Computed values

We ran DFT (r2SCAN) on In substituting for Al near the a-Al2O3/a-InGaZn4O7 interface (2.1 Å into the amorphous Al2O3 from interface 1, at a site bonded to 4 O, Fermi level at the VBM of amorphous InGaZn4O7, against tetragonal In and fcc Al) (remark: one site in one model; not checked against measurements) and found that its formation energy, charge state 0 is 4.11 eV.
We ran RPBE//rev-vdW-DF2 on Ti(cyclo[CCHCHCHCH])Cl3 adsorbed on Si-terminated C49-TiSi2(021) (axes a < c < b) (remark: the same calculation in rev-vdW-DF2 missed its lab check) and found that its E_f (vs. Ti(s), CH4(g), HCl(g), H2(g)) is 2.59 eV.
When substitutional N at the O site in a-InGaZnO with In:Ga:Zn = 4:2:3 (mean over 3 sites with 1 In + 1 Ga + 2 Zn around the defect's anion, Fermi level at the conduction band minimum, against ½N2 and ½O2) is calculated with hybrid DFT (HSE06) (remark: a learned potential made the glass; not checked against measurements, and a related check on crystals missed), the formation energy of the defect in the -1 charge state is 3.83 eV.
When atomic H coadsorbed with 6.0 preadsorbed CO per nm² on Rh(111) (slab cell with a surface area of 1.01 nm²) is calculated with optB88-vdW//rev-vdW-DF2 (remark: the same calculation in rev-vdW-DF2 missed its lab check on clean surfaces), the ΔE_form, H2(g) reference is -0.44 eV and the shift in adsorption energy vs. the clean surface (positive if weaker) is 0.02 eV.
When CH2C(C)CH adsorbed on Mo(111) is calculated with rev-vdW-DF2 (remark: this method missed its lab check), the formation energy relative to CH4(g) and H2(g) is 3.02 eV.
We ran RPBE//rev-vdW-DF2 on SiH3 on (010)-oriented NiSi with a mixed Ni/Si terminating layer (crystal axes chosen so that b < a < c) (remark: the same calculation in rev-vdW-DF2 missed its lab check; a pose with a barely broken bond is lower; some starts fell apart, so it may be short-lived) and found that its formation energy relative to SiH4(g) and H2(g) is -0.40 eV.
When interstitial O in amorphous In-Ga-Zn-O with an In:Ga:Zn atomic ratio of 1:3:2 (E_F = E_c, μ = ½E(O2), O_a–O_b peroxo species when q = 0, r(O_a–Ga) = 1.87 Å, r(O_a–Zn) = 2.06, 2.44 Å, r(O_b–Zn) = 1.94, 1.99 Å) is calculated with hybrid DFT (HSE06) (remark: a learned potential made the glass; not checked against measurements, and a related check on crystals missed; one site in one model), the formation energy of the defect in the 0 charge state is 1.08 eV and the formation energy of the defect in the -2 charge state is -1.08 eV.
When F_O in low-density a-InGaZnO4 (4.75 g/cm³) (O site originally coordinated by Ga (1.83 Å), Zn (2.00 Å) and In (2.06 Å), E_F at the CBM, referenced to ½F2 and ½O2) is calculated with hybrid DFT (HSE06) (remark: a learned potential made the glass; not checked against measurements; one site in one model), the formation energy of the defect in the +1 charge state is -0.21 eV.
We ran HSE06 (relaxed in HSE06) on interstitial O in amorphous In-Ga-Zn-O with an In:Ga:Zn atomic ratio of 1:3:6 (at a site where it rests at charge 0 as a peroxide ion, with O bonded to Ga at 1.92 Å, Zn at 2.13 Å, Zn at 2.19 Å, and O bonded to Zn at 2.08 Å, Ga at 2.08 Å, Fermi level at the conduction band minimum, against ½O2) (remark: a learned potential made the glass; not checked against measurements, and a related check on crystals missed; one site in one model) and found that its formation energy of the defect in the 0 charge state is 1.00 eV.
When COH adsorbed on Cu(111) is calculated with optB88-vdW//rev-vdW-DF2 (remark: the same calculation in rev-vdW-DF2 missed its lab check), the formation energy referenced to gas-phase CH4, H2O and H2 is 2.82 eV.
When Ni(CH2CHCH)Cp adsorbed on Ni-terminated δ-Ni2Si(100) (axes b < a < c) is calculated with rev-vdW-DF2 (remark: this method missed its lab check), the formation energy relative to Ni(s), CH4(g) and H2(g) is 7.00 eV.
When CH3C(CH2)2NH2/β-Mo2N(001) (mixed Mo/N termination) is calculated with optB88-vdW//rev-vdW-DF2 (remark: the same calculation in rev-vdW-DF2 missed its lab check), the formation energy referenced to gas-phase CH4, NH3 and H2 is 1.37 eV.
When Ru(cyclo[CCHCHCHCH])(C2H5)(CO)2* on the Ru(0001) surface is calculated with r2SCAN+rVV10//rev-vdW-DF2 (remark: the same calculation in rev-vdW-DF2 missed its lab check; a ligand is bound by another atom than usual), the E_f (vs. Ru(s), CH4(g), H2O(g), H2(g)) is 8.20 eV.
We ran optB88-vdW//rev-vdW-DF2 on Ta((CH3)3CN)* on Al-terminated Al3Ta(110) (remark: the same calculation in rev-vdW-DF2 missed its lab check) and found that its E_f (vs. Ta(s), CH4(g), NH3(g), H2(g)) is 2.83 eV.
When an O vacancy near the interface of amorphous Al2O3 on amorphous In3GaZn2O8 (5.2 Å into the amorphous In3GaZn2O8 from interface 2, at a site bonded to 2 In + 2 Zn, Fermi level at the VBM of amorphous In3GaZn2O8, against O2 molecules) is calculated with hybrid DFT (HSE06) (remark: one site in one model; not checked against measurements), the formation energy, charge state +1 is 1.55 eV and the formation energy, charge state 0 is 3.38 eV.
When H_O in a-InZnO (In:Zn = 5:1) (mean over 6 sites with 3 In around the site, Fermi level at the conduction band minimum, against ½O2 and ½H2) is calculated with hybrid DFT (HSE06) (remark: a learned potential made the glass; not checked against measurements), the formation energy of the defect in the +1 charge state is 2.45 eV.
When interstitial O in amorphous In-Ga-Zn-O with an In:Ga:Zn atomic ratio of 2:1:1 (at a site where it rests at charge 0 as a peroxide ion, with O bonded to In at 2.25 Å, In at 2.38 Å, In at 2.43 Å, and O bonded to In at 2.27 Å, Ga at 2.34 Å, In at 2.47 Å, Fermi level at the conduction band minimum, against ½O2) is calculated with DFT (r2SCAN) (remark: a learned potential made the glass; not checked against measurements, and a related check on crystals missed; one site in one model; includes a lasting rearrangement of the glass), the formation energy of the defect in the -2 charge state is -0.70 eV.
We ran hybrid DFT (HSE06) on the Cl-for-O substitution in amorphous In-Ga oxide with 1 In to every 1 Ga (averaged over sites, E_F = CBM, ½Cl2 and ½O2 references) (remark: a learned potential made the glass; not checked against measurements) and found that its formation energy of the defect in the +1 charge state is 2.15 eV.
When CH adsorbed on Ir(111) precovered with 23.3 B per nm² (1.03 nm² cell) is calculated with rev-vdW-DF2 (remark: this method missed its lab check on clean surfaces; the surface itself rearranges; the layer rearranges into a lower form than its reference; the search may have missed a lower arrangement of the layer), the formation energy relative to CH4(g) and H2(g) is -0.37 eV and the shift in adsorption energy vs. the clean surface (positive if weaker) is -0.78 eV.
When oxygen interstitial (O_i) in amorphous In-Zn oxide with In:Zn = 1:1 (at a site where it rests at charge 0 as a peroxide ion, with O bonded to Zn at 1.98 Å, Zn at 2.10 Å, In at 2.62 Å, and O bonded to Zn at 2.03 Å, In at 2.11 Å, Fermi level at the conduction band minimum, against ½O2) is calculated with HISS (remark: a learned potential made the glass; not checked against measurements, and a related check on crystals missed; one site in one model), the formation energy of the defect in the 0 charge state is 0.73 eV and the formation energy of the defect in the -2 charge state is -1.14 eV.
When oxygen vacancy (V_O) close to the interface between amorphous HfO2 and amorphous Al2O3 (layer: amorphous Al2O3, distance from interface 2: 1.9 Å, bonded atoms: 3 Al + 1 Hf, Fermi level: VBM of a-HfO2, reference: O2 molecules) is calculated with HISS (remark: one site in one model; not converged with the cell's size; not checked against measurements), the formation energy, charge state +1 is 2.85 eV.
We ran r2SCAN+rVV10//rev-vdW-DF2 on Zn(acac) adsorbed on Pt(111) (acac: acetylacetonate) (remark: the same calculation in rev-vdW-DF2 missed its lab check) and found that its E_f (vs. Zn(s), CH4(g), H2O(g), H2(g)) is 3.44 eV.
When adsorbed AlH(CH2CHCH2) on Al/Ir-terminated IrAl(110) is calculated with rev-vdW-DF2 (remark: this method missed its lab check), the formation energy relative to Al(s), CH4(g) and H2(g) is 0.77 eV.
We ran DD-PBE0 on interstitial Cl in amorphous In-Ga-Zn-O with an In:Ga:Zn atomic ratio of 2:3:1 (where the charge -1 state is a chloride ion with Cl bound to one In at 2.47 Å and another at 2.67 Å, Fermi energy at the conduction band edge, relative to half a Cl2 molecule) (remark: a learned potential made the glass; not checked against measurements; one site in one model) and found that its formation energy of the defect in the -1 charge state is -0.88 eV.
When SiIN(CH3)2 adsorbed on Si-terminated TiSi(210) (axes b < c < a) is calculated with rev-vdW-DF2 (remark: this method missed its lab check), the ΔE_f (references: CH4(g), NH3(g), SiH4(g), HI(g), H2(g)) is -0.91 eV.
When a Si vacancy near the interface of HfO2/SiO2 on Si0.75Ge0.25(001) strained to Si (1.7 Å into the Si0.75Ge0.25 from interface 1, the upper (001) face of Si0.75Ge0.25 against SiO2, at a site bonded to 1 Ge + 3 Si, Fermi level at the VBM of Si0.75Ge0.25, against Si) is calculated with hybrid DFT (HSE06) (remark: one site in one model; includes a wider rearrangement of the stack; not checked against measurements), the formation energy, charge state -1 is 3.68 eV.
We ran optB88-vdW//rev-vdW-DF2 on AlH3F adsorbed on Al-terminated Al3Ti(110) (remark: the same calculation in rev-vdW-DF2 missed its lab check; some starts fell apart, so it may be short-lived) and found that its formation energy relative to Al(s), HF(g) and H2(g) is -2.51 eV.
We ran hybrid DFT (HSE06) on one added water molecule (whole or as two hydroxyls) in amorphous Ga-Zn oxide (Ga:Zn = 1:1) (at a site beside a void where it rests at charge 0 as two hydroxyls, with O bonded to Ga at 1.88 Å, Ga at 1.98 Å, and O bonded to Ga at 2.00 Å, Ga at 2.14 Å, Ga at 2.20 Å, Fermi level at the conduction band minimum, against water vapour) (remark: a learned potential made the glass; not checked against measurements, and a related check on crystals missed; without dispersion; one site in one model) and found that its formation energy of the defect in the 0 charge state is -0.27 eV.
We ran HISS on interstitial C near the interface of SiO2 on the polar faces of 4H-SiC (0.9 Å into the amorphous SiO2 from interface 1, the Si face, (0001), of 4H-SiC against SiO2, bonded to 1 C + 1 O + 1 Si at charge +2, bonded to 1 C + 2 Si at charge -2, Fermi level at the VBM of 4H-SiC, against graphite) (remark: one site in one model; not checked against measurements) and found that its formation energy, charge state +1 is -0.47 eV.
We ran hybrid DFT (HSE06) on substitutional F at the O site in a-InGaZnO with In:Ga:Zn = 2:1:2 (on the oxygen site formerly bound to zinc at 1.88 Å, gallium at 2.07 Å and indium at 2.16 and 2.34 Å, Fermi energy at the conduction band edge, with respect to ½F2 and ½O2) (remark: a learned potential made the glass; not checked against measurements; one site in one model) and found that its formation energy of the defect in the +1 charge state is -1.06 eV and its formation energy of the defect in the -1 charge state is 0.09 eV.
When Al(CH3CH(CH2)CH3)(Me-amd) adsorbed on Al/Rh-terminated RhAl(110) (Me-amd: N,N'-dimethylacetamidinate) is calculated with r2SCAN+rVV10//rev-vdW-DF2 (remark: the same calculation in rev-vdW-DF2 missed its lab check), the E_f (vs. Al(s), CH4(g), NH3(g), H2(g)) is 4.44 eV.
When molecular N2 at an interstitial site in a-In-Ga-O (In:Ga atomic ratio 2:1) (site next to a void, relaxing at q = 0 to an N2 molecule with no N–metal bonds, Fermi level at the CBM, referenced to gas-phase N2) is calculated with DFT (r2SCAN) (remark: a learned potential made the glass; not checked against measurements; without dispersion; one site in one model), the formation energy of the defect in the 0 charge state is 1.51 eV.